Calculated properties

Sc2BC2 in I4/mmm, r2SCAN structure by LAK -> ballistic conductance per area (across the (001) plane) 0.588 ×10¹⁵ S/m², ballistic conductance per area (across the (100) plane) 0.366 ×10¹⁵ S/m², ballistic conductance per area (across the (110) plane) 0.389 ×10¹⁵ S/m², ballistic conductance per area (across the (101) plane) 0.410 ×10¹⁵ S/m², ballistic conductance per area (across the (111) plane) 0.417 ×10¹⁵ S/m²
SrCu2Si2 in I4/mmm, r2SCAN structure by hybrid DFT (HSE06) -> ballistic conductance per area (across the (001) plane) 0.665 ×10¹⁵ S/m², ballistic conductance per area (across the (100) plane) 0.568 ×10¹⁵ S/m², ballistic conductance per area (across the (110) plane) 0.552 ×10¹⁵ S/m², ballistic conductance per area (across the (101) plane) 0.587 ×10¹⁵ S/m², ballistic conductance per area (across the (111) plane) 0.564 ×10¹⁵ S/m²
Cu$_{4}$Hf$_{3}$Ge$_{2}$ in P$\bar{6}$2m, #189, DFT-r2SCAN optimised crystal structure by DFT (PBEsol) -> ballistic conductance per area (across the (0001) plane) 0.226 ×10¹⁵ S/m², ballistic conductance per area (across the (10-10) plane) 0.252 ×10¹⁵ S/m², ballistic conductance per area (across the (11-20) plane) 0.247 ×10¹⁵ S/m², ballistic conductance per area (across the (10-11) plane) 0.254 ×10¹⁵ S/m²
CaMgPd in Pnma, r2SCAN structure, axes b < a < c by LAK -> ballistic conductance per area (across the (111) plane) 0.497 ×10¹⁵ S/m²
half-Heusler NiMgSb, DFT-r2SCAN optimised crystal structure by hybrid DFT (HSE06) -> ballistic conductance per area (across the (001) plane) 0.711 ×10¹⁵ S/m², ballistic conductance per area (across the (110) plane) 0.699 ×10¹⁵ S/m², ballistic conductance per area (across the (111) plane) 0.741 ×10¹⁵ S/m²
alpha-Ta$_{2}$C, DFT-r2SCAN optimised crystal structure by hybrid DFT (HSE06) -> ballistic conductance per area (across the (0001) plane) 0.377 ×10¹⁵ S/m², ballistic conductance per area (across the (10-10) plane) 0.337 ×10¹⁵ S/m², ballistic conductance per area (across the (11-20) plane) 0.335 ×10¹⁵ S/m², ballistic conductance per area (across the (10-11) plane) 0.353 ×10¹⁵ S/m²
D1a Ni$_{4}$Mo, DFT-r2SCAN optimised crystal structure by hybrid DFT (HSE06) -> ballistic conductance per area (across the (001) plane) 0.796 ×10¹⁵ S/m², ballistic conductance per area (across the (100) plane) 0.571 ×10¹⁵ S/m², ballistic conductance per area (across the (110) plane) 0.574 ×10¹⁵ S/m², ballistic conductance per area (across the (101) plane) 0.748 ×10¹⁵ S/m², ballistic conductance per area (across the (111) plane) 0.720 ×10¹⁵ S/m²
Ru$_{2}$YP$_{2}$ in I4/mmm, #139, DFT-r2SCAN optimised crystal structure by LAK -> ballistic conductance per area (across the (001) plane) 0.565 ×10¹⁵ S/m², ballistic conductance per area (across the (100) plane) 0.409 ×10¹⁵ S/m², ballistic conductance per area (across the (110) plane) 0.391 ×10¹⁵ S/m², ballistic conductance per area (across the (101) plane) 0.441 ×10¹⁵ S/m², ballistic conductance per area (across the (111) plane) 0.418 ×10¹⁵ S/m²
ZnPdY in P$\bar{6}$2m, #189, DFT-r2SCAN optimised crystal structure by r2SCAN + spin-orbit coupling -> ballistic conductance per area (across the (0001) plane) 0.650 ×10¹⁵ S/m², ballistic conductance per area (across the (10-10) plane) 0.393 ×10¹⁵ S/m², ballistic conductance per area (across the (11-20) plane) 0.387 ×10¹⁵ S/m², ballistic conductance per area (across the (10-11) plane) 0.629 ×10¹⁵ S/m²
In$_{8}$RhLa$_{2}$ in P4/mmm, #123, DFT-r2SCAN optimised crystal structure by DFT (r2SCAN) -> ballistic conductance per area (across the (001) plane) 0.277 ×10¹⁵ S/m², ballistic conductance per area (across the (100) plane) 0.461 ×10¹⁵ S/m², ballistic conductance per area (across the (110) plane) 0.482 ×10¹⁵ S/m², ballistic conductance per area (across the (101) plane) 0.450 ×10¹⁵ S/m², ballistic conductance per area (across the (111) plane) 0.470 ×10¹⁵ S/m²
PtZrGe in Pnma, #62, at the r2SCAN equilibrium geometry, lattice constants ordered b < a < c by r2SCAN + spin-orbit coupling (remark: its Fermi surface is small, so slight doping could change this greatly) -> ballistic conductance per area (across the (111) plane) 0.0407 ×10¹⁵ S/m²
Rh$_{3}$Ca$_{4}$H$_{12}$ in Im$\bar{3}$m, #229, DFT-r2SCAN optimised crystal structure by r2SCAN + spin-orbit coupling -> ballistic conductance per area (across the (001) plane) 0.326 ×10¹⁵ S/m², ballistic conductance per area (across the (110) plane) 0.400 ×10¹⁵ S/m², ballistic conductance per area (across the (111) plane) 0.445 ×10¹⁵ S/m²
NiPd2Te2 in Ibam, r2SCAN structure, axes c < a < b by hybrid DFT (HSE06) -> ballistic conductance per area (across the (001) plane) 0.410 ×10¹⁵ S/m², ballistic conductance per area (across the (100) plane) 0.399 ×10¹⁵ S/m², ballistic conductance per area (across the (010) plane) 0.448 ×10¹⁵ S/m², ballistic conductance per area (across the (110) plane) 0.429 ×10¹⁵ S/m², ballistic conductance per area (across the (101) plane) 0.410 ×10¹⁵ S/m², ballistic conductance per area (across the (011) plane) 0.426 ×10¹⁵ S/m²
B33 HfNi in Cmcm, r2SCAN structure, axes a < c < b by DFT (r2SCAN) -> ballistic conductance per area (across the (111) plane) 0.560 ×10¹⁵ S/m²
PdLiH in P4/mmm, #123, DFT-r2SCAN optimised crystal structure by LAK -> ballistic conductance per area (across the (001) plane) 0.482 ×10¹⁵ S/m², ballistic conductance per area (across the (100) plane) 0.542 ×10¹⁵ S/m², ballistic conductance per area (across the (110) plane) 0.458 ×10¹⁵ S/m², ballistic conductance per area (across the (101) plane) 0.541 ×10¹⁵ S/m², ballistic conductance per area (across the (111) plane) 0.492 ×10¹⁵ S/m²
TaRhTe4 in Pmn21, r2SCAN structure, axes a < b < c by r2SCAN + spin-orbit coupling (remark: without dispersion, so weakly bound layers or chains may lie too far apart; its Fermi surface is small, so slight doping could change this greatly) -> ballistic conductance per area (across the (001) plane) 0.0165 ×10¹⁵ S/m², ballistic conductance per area (across the (100) plane) 0.0437 ×10¹⁵ S/m², ballistic conductance per area (across the (010) plane) 0.0121 ×10¹⁵ S/m², ballistic conductance per area (across the (110) plane) 0.0421 ×10¹⁵ S/m², ballistic conductance per area (across the (101) plane) 0.0426 ×10¹⁵ S/m², ballistic conductance per area (across the (011) plane) 0.0148 ×10¹⁵ S/m²
LaRuSi in P4/nmm, r2SCAN structure by r2SCAN + spin-orbit coupling -> ballistic conductance per area (across the (001) plane) 0.518 ×10¹⁵ S/m², ballistic conductance per area (across the (100) plane) 0.415 ×10¹⁵ S/m², ballistic conductance per area (across the (110) plane) 0.429 ×10¹⁵ S/m², ballistic conductance per area (across the (101) plane) 0.484 ×10¹⁵ S/m², ballistic conductance per area (across the (111) plane) 0.463 ×10¹⁵ S/m²
GaPd in P2$_{1}$3, #198, DFT-r2SCAN optimised crystal structure by hybrid DFT (HSE06) -> ballistic conductance per area (across the (001) plane) 0.480 ×10¹⁵ S/m², ballistic conductance per area (across the (110) plane) 0.458 ×10¹⁵ S/m², ballistic conductance per area (across the (111) plane) 0.480 ×10¹⁵ S/m²
YPd2Si in Pnma, r2SCAN structure, axes c < b < a by DFT (r2SCAN) -> ballistic conductance per area (across the (111) plane) 0.244 ×10¹⁵ S/m²
CaAuIn in Pnma, r2SCAN structure, axes b < a < c by DFT (r2SCAN) -> ballistic conductance per area (across the (111) plane) 0.370 ×10¹⁵ S/m²
TlPd$_{5}$As in P4/mmm, #123, DFT-r2SCAN optimised crystal structure by DFT (r2SCAN) -> ballistic conductance per area (across the (001) plane) 0.259 ×10¹⁵ S/m², ballistic conductance per area (across the (100) plane) 0.195 ×10¹⁵ S/m², ballistic conductance per area (across the (110) plane) 0.210 ×10¹⁵ S/m², ballistic conductance per area (across the (101) plane) 0.214 ×10¹⁵ S/m², ballistic conductance per area (across the (111) plane) 0.215 ×10¹⁵ S/m²
cubic RhSi in P2$_{1}$3, #198 by r2SCAN + spin-orbit coupling (remark: not checked against measurements) -> ballistic conductance per area (across the (001) plane) 0.0930 ×10¹⁵ S/m², ballistic conductance per area (across the (110) plane) 0.0961 ×10¹⁵ S/m², ballistic conductance per area (across the (111) plane) 0.0978 ×10¹⁵ S/m², ballistic conductance per area (mean over all planes) 0.0960 ×10¹⁵ S/m²
Rh2Sb in Pnma, r2SCAN structure, axes b < a < c by hybrid DFT (HSE06) -> ballistic conductance per area (across the (111) plane) 0.315 ×10¹⁵ S/m²
NiTaP$_{2}$ in Pnma, #62, at the r2SCAN equilibrium geometry, lattice constants ordered b < a < c by r2SCAN + spin-orbit coupling -> ballistic conductance per area (across the (111) plane) 0.294 ×10¹⁵ S/m²